Simulation summary

Crystal  Space group  Case  Method  Result
Ti3ScN  #221  at a pressure of 1.5 GPa  WC  density of states within about 0.2 eV of the Fermi level 1.123 states/eV per atom
Hf2TaNbC4  C2/m  +1.5% biaxial strain in the (001) plane  DFT (PBEsol)  density of states within about 0.2 eV of the Fermi level 0.304 states/eV per atom; energy relative to the unstrained cell 10.36 meV/atom; mean in-plane stress, positive in tension 9.331 GPa
C15 NbCr2  -  +2% (111) biaxial strain  DFT (PBE)  density of states within about 0.2 eV of the Fermi level 1.096 states/eV per atom; energy relative to the unstrained cell 9.563 meV/atom; mean in-plane stress, positive in tension 5.760 GPa
ordered PtNiGe0.5Si1.5  #6  -  revPBE  density of states within about 0.2 eV of the Fermi level 0.312 states/eV per atom
Fe3CdSn  R3m  +1.5% biaxial strain in the (0001) plane  DFT (PBE)  density of states within about 0.2 eV of the Fermi level 0.920 states/eV per atom; spin polarisation near the Fermi level -42.98 %; largest spin moment on one atom 2.271 μB; energy relative to the unstrained cell 3.789 meV/atom; mean in-plane stress, positive in tension 2.769 GPa
L12 Co3Pt  -  at a pressure of 15 GPa  DFT (LDA)  density of states within about 0.2 eV of the Fermi level 1.296 states/eV per atom; mean Fermi velocity 3.261 10⁵ m/s; spin polarisation near the Fermi level -41.01 %; largest spin moment on one atom 1.553 μB
beta-strontium disilicide  -  -0.75% (001) biaxial strain  revTPSS  density of states within about 0.2 eV of the Fermi level 0.265 states/eV per atom
Cr6RuRhN2  #123  -  r2SCAN+rVV10  density of states within about 0.2 eV of the Fermi level 1.242 states/eV per atom
TiMoN2  #123  -  DFT (PBEsol)  density of states within about 0.2 eV of the Fermi level 0.566 states/eV per atom; mean Fermi velocity 5.512 10⁵ m/s
titanium carbide (TiC)  #194  -  DFT (r2SCAN)  density of states within about 0.2 eV of the Fermi level 0.106 states/eV per atom
NaPd3  I4/mmm  +2% biaxial strain in the (001) plane  DFT (PBE)  density of states within about 0.2 eV of the Fermi level 1.240 states/eV per atom; mean Fermi velocity 1.905 10⁵ m/s
NbAg  #221  -  DFT (PBE)  density of states within about 0.2 eV of the Fermi level 0.869 states/eV per atom; mean Fermi velocity 3.556 10⁵ m/s
CoAu2Cu  #12  -  DFT (LDA)  density of states within about 0.2 eV of the Fermi level 1.089 states/eV per atom; mean Fermi velocity 2.589 10⁵ m/s; spin polarisation near the Fermi level -71.89 %; largest spin moment on one atom 1.617 μB
LaB2  #191  -  DFT (r2SCAN)  density of states within about 0.2 eV of the Fermi level 0.546 states/eV per atom; mean Fermi velocity 5.383 10⁵ m/s
zirconium ditelluride (ZrTe2)  #164  +1.5% (0001) biaxial strain  DFT (LDA)  density of states within about 0.2 eV of the Fermi level 0.322 states/eV per atom; mean Fermi velocity 5.157 10⁵ m/s; energy relative to the unstrained cell 3.378 meV/atom; mean in-plane stress, positive in tension 1.331 GPa
ordered W3Ga0.5Al0.5  #200  uniaxial strain ε = -2.4% along [110]  DFT (PBEsol)  density of states within about 0.2 eV of the Fermi level 0.391 states/eV per atom; energy relative to the unstrained cell 10.03 meV/atom; uniaxial stress, positive in tension -8.843 GPa
Sr2Ti2Sb2OF2  #139  +1% (001) biaxial strain  RPBE  density of states within about 0.2 eV of the Fermi level 0.423 states/eV per atom; energy relative to the unstrained cell 1.738 meV/atom; mean in-plane stress, positive in tension 1.350 GPa
Ni2Al5  #139  -  DFT (PBEsol)  density of states within about 0.2 eV of the Fermi level 0.331 states/eV per atom
platinum silicide (PtSi)  #198  -  DFT (PBE)  density of states within about 0.2 eV of the Fermi level 0.259 states/eV per atom
ScGaSb2  #166  -  optB88-vdW  density of states within about 0.2 eV of the Fermi level 0.659 states/eV per atom; mean Fermi velocity 5.602 10⁵ m/s
Pt3Au  #65  -  revPBE  density of states within about 0.2 eV of the Fermi level 1.147 states/eV per atom
InVP2Br2  #187  +0.5% (0001) biaxial strain  PBE+D3(BJ)  density of states within about 0.2 eV of the Fermi level 0.585 states/eV per atom; energy relative to the unstrained cell 0.383 meV/atom; mean in-plane stress, positive in tension 0.612 GPa
fcc silver  -  -  PBE+SOC  density of states within about 0.2 eV of the Fermi level 0.268 states/eV per atom; mean Fermi velocity 14.24 10⁵ m/s
CuZr2  C2/m  -3.6% biaxial strain in the (010) plane  r2SCAN+rVV10  density of states within about 0.2 eV of the Fermi level 0.970 states/eV per atom